compound  system  functional  remark  ground-state QTAIM charge of O [e]  Bader charge of O with the core hole (hole charge included) [e]
OH-terminated α-cristobalite SiO$_{2}$(101) bearing 4.9 single Si–OH groups per square nanometer  surface O atom (bonded to H and Si, and to Mo of the adsorbate; level with the adsorbate-free surface's top heavy atom) beside the adsorbed product of the step O-MoCl2(OH)2* + H2O → O-MoCl(OH)3* + HCl (earlier: MoCl5 binds at O-H and loses Cl as HCl, then H2O replaces the grafted group's Cl with OH, releasing HCl (twice)), adsorbed at an areal density of 0.61/nm²  r2SCAN on r2SCAN+rVV10 geometries  the product may have lower forms  -1.48  -0.89